With DFT-r2SCAN, we obtain for the (010) surface of MgZnSiO4 [Pnma] an E_surf of 1.19 J m⁻². With DFT-r2SCAN, we obtain for the (221) intermetallic Ir6BeGa4Al surface [C2/m] an E_vac − E_F of 5.10 eV.